DFT results

- Ta on Al's site near the interface of amorphous Al2O3 on amorphous InGa3Zn2O8, 0.1 Å into the amorphous InGa3Zn2O8 from interface 1, at a site bonded to 5 O, Fermi level at the VBM of amorphous InGa3Zn2O8, against bcc Ta and fcc Al: DFT (r2SCAN) (remark: one site in one model; not checked against measurements) ΔE_f, charge state +2 -2.65 eV
- CHCC_ads on iridium (100): rev-vdW-DF2 (remark: this method missed its lab check) formation energy relative to CH4(g) and H2(g) 3.73 eV
- AlCp adsorbed on Al/Ru-terminated RuAl(110): RPBE//rev-vdW-DF2 (remark: the same calculation in rev-vdW-DF2 missed its lab check; an adsorbate's ring lies on the surface, and has nearly left its metal) formation energy (against AlCp(g)) -1.53 eV, formation energy E_f with respect to solid aluminum and gaseous CH4 and H2 5.69 eV
- Co(NO)* on Al/Co-terminated CoAl(110) precovered with 11.0 O*/nm², A = 0.91 nm²: optB88-vdW//rev-vdW-DF2 (remark: the same calculation in rev-vdW-DF2 missed its lab check on clean surfaces) ΔE_form (ref. Co(s), NH3(g), H2O(g), H2(g)) 2.55 eV
- an O vacancy in amorphous In-Al oxide (In:Al = 2:1), mean over sites, Fermi level at the conduction band minimum, against ½O2: HISS (remark: a learned potential made the glass; not checked against measurements) ΔE_f (charge +2) 4.13 eV
- Al(acac) adsorbed on Al/Cu-terminated θ-CuAl2(101), acac: acetylacetonate: r²SCAN+rVV10//rev-vdW-DF2 (remark: the same calculation in rev-vdW-DF2 missed its lab check) ΔE_form (ref. Al(s), CH4(g), H2O(g), H2(g)) 3.72 eV
- Hf(NH3)Cp adsorbed on Hf/N-terminated HfN(100): RPBE//rev-vdW-DF2 (remark: the same calculation in rev-vdW-DF2 missed its lab check; some starts fell apart, so it may be short-lived) ΔE_form (ref. Hf(s), CH4(g), NH3(g), H2(g)) 6.34 eV
- interstitial O near the interface of amorphous Al2O3 on amorphous In3GaZn2O8, 7.3 Å into the amorphous In3GaZn2O8 from interface 2, bonded to 1 In + 1 O + 1 Zn at charge +2, bonded to 2 In + 2 Zn at charge -2, Fermi level at the VBM of amorphous In3GaZn2O8, against O2 molecules: DFT (r2SCAN) (remark: one site in one model; not converged with the cell's size; not checked against measurements) ΔE_f, charge state +2 0.21 eV
- H_i defect in amorphous In-Ga-Sn-Zn oxide (In:Ga:Sn:Zn = 2:1:1:2), mean across 3 OH sites, each with 2 In and 1 Zn next to its O, Fermi level at the bottom of the conduction band, with respect to ½H2: hybrid DFT (HSE06) (remark: a learned potential made the glass; not checked against measurements) ΔE_f (charge +1) -1.02 eV
- near-interface H interstitial in HfSiO4/Si(001), 7.6 Å into the amorphous HfSiO4 from interface 2, the lower (001) face of Si against HfSiO4, bonded to 1 O at charge +1, bonded to 1 Si at charge -1, Fermi level at the VBM of Si, against H2 molecules: HISS (remark: one site in one model; not checked against measurements) ΔE_f, charge state +1 0.20 eV, ΔE_f, charge state -1 1.43 eV
- Zn on Hf's site near the interface of amorphous HfO2 on amorphous InGaZn4O7, 2.5 Å into the amorphous HfO2 from interface 1, at a site bonded to 7 O, Fermi level at the VBM of amorphous InGaZn4O7, against hcp Zn and hcp Hf: HISS (remark: one site in one model; not converged with the cell's size; a hybrid's energy for a metal is a doubtful reference; not checked against measurements) ΔE_f, charge state +2 5.22 eV
- an O vacancy near the interface of amorphous Al2O3 on SnO(001), 0.8 Å into the amorphous Al2O3 from interface 2, at a site bonded to 2 Al, Fermi level at the VBM of SnO, against O2 molecules: r²SCAN+rVV10 (remark: one site in one model; not checked against measurements) ΔE_f, charge state +1 6.48 eV, ΔE_f, charge state 0 5.99 eV
- cyclo[C(CH2)CCHCHCH] adsorbed on Si-terminated PtSi(011) (axes b < a < c) precovered with 15.8 Si per nm², A = 1.58 nm²: r²SCAN+rVV10//rev-vdW-DF2 (remark: the same calculation in rev-vdW-DF2 missed its lab check on clean surfaces; the surface itself rearranges; the search may have missed a lower arrangement of the layer) formation energy relative to CH4(g) and H2(g) 6.65 eV, weakening of adsorption relative to the clean surface (positive if weaker) -0.13 eV
- interstitial F in amorphous In-Ga-Zn oxide (In:Ga:Zn = 3:2:1), at a site where it rests at charge -1 as a fluoride ion, with F bonded to In at 2.16 Å, In at 2.26 Å, Fermi level at the conduction band minimum, against ½F2: DFT (r2SCAN) (remark: a learned potential made the glass; not checked against measurements; one site in one model) ΔE_f (charge -1) -3.17 eV
- BOC(CH3)(CHC(CH3)(O)) surface species on Pt(111): optB88-vdW//rev-vdW-DF2 (remark: the same calculation in rev-vdW-DF2 missed its lab check) formation energy referenced to gas-phase BH3, H2O, CH4 and H2 1.85 eV
- interstitial H near the interface of orthorhombic Hf0.5Zr0.5O2(100) on amorphous SiO2, 6.4 Å into the amorphous SiO2 from interface 1, bonded to 1 O at charge +1, bonded to 1 Si at charge -1, Fermi level at the VBM of orthorhombic Hf0.5Zr0.5O2, against H2 molecules: DFT (r2SCAN) (remark: one site in one model; not checked against measurements) ΔE_f, charge state +1 -1.66 eV
- interstitial oxygen near the interface of SiO2 with Si0.75Ge0.25(001) pseudomorphically strained to Si, 0.1 Å into the Si0.75Ge0.25 from interface 1, bonded to 2 Si at charge 0, bonded to 2 Si at charge -2, Fermi level at the VBM of Si0.75Ge0.25, against O2 molecules: HISS (remark: one site in one model; its rebonding leaves an atom further out short of a bond; not checked against measurements) ΔE_f, charge state -1 -0.35 eV, ΔE_f, charge state -2 0.79 eV
- Zn interstitial near the interface of noncrystalline SiO2 on noncrystalline InGaZnO4 (model 2), 0.7 Å into the amorphous SiO2 from interface 1, bonded to 4 O at charge +2, bonded to 4 O at charge 0, Fermi level at the VBM of amorphous InGaZnO4, against hcp Zn: hybrid DFT (HSE06) (remark: one site in one model; a hybrid's energy for a metal is a doubtful reference; not checked against measurements) ΔE_f, charge state +1 -2.16 eV
- SiH3 adsorbed on Ru/Si-terminated CsCl-type RuSi(110) precovered with 2.1 tmm per nm², 0.97 nm² cell, tmm: trimethylenemethane: optB88-vdW//rev-vdW-DF2 (remark: the same calculation in rev-vdW-DF2 missed its lab check on clean surfaces) formation energy relative to SiH4(g) and H2(g) -1.35 eV, weakening of adsorption relative to the clean surface (positive if weaker) -0.14 eV
- CH3CH(CH3)NH adsorbed on Al/Cu-terminated η2-CuAl(001) (axes b < c < a): optB88-vdW//rev-vdW-DF2 (remark: the same calculation in rev-vdW-DF2 missed its lab check) ΔE_f (vs. CH4(g), NH3(g), H2(g)) 0.47 eV
- interstitial H near the interface of SiO2 on relaxed Si0.25Ge0.75(001), 2.8 Å into the amorphous SiO2 from interface 2, bonded to 1 Ge at charge +1, bonded to 1 H at charge -1, Fermi level at the VBM of Si0.25Ge0.75, against H2 molecules: hybrid DFT (HSE06) (remark: one site in one model; its depth differs with its charge; not checked against measurements) ΔE_f, charge state +1 0.79 eV
- AlHCl* on Al-terminated Ni2Al3(10-11): optB88-vdW//rev-vdW-DF2 (remark: the same calculation in rev-vdW-DF2 missed its lab check) reaction energy for formation from Al(s) and HCl(g) -2.22 eV
- CH2OH adsorbed on Mo(321) precovered with 7.2 Cl per nm², 1.11 nm² cell: rev-vdW-DF2 (remark: this method missed its lab check on clean surfaces) ΔE_f (vs. CH4(g), H2O(g), H2(g)) 0.87 eV, weakening of adsorption relative to the clean surface (positive if weaker) 0.57 eV
- near-interfacial Al atom occupying one Si site in a stack of SiO2 on the polar planes of 4H-SiC, 0.6 Å into the 4H-SiC from interface 1, the Si face, (0001), of 4H-SiC against SiO2, at a site bonded to 3 C + 1 O, Fermi level at the VBM of 4H-SiC, against fcc Al and Si: hybrid DFT (HSE06) (remark: one site in one model; a hybrid's energy for a metal is a doubtful reference; not checked against measurements) ΔE_f, charge state 0 1.77 eV, ΔE_f, charge state -1 2.05 eV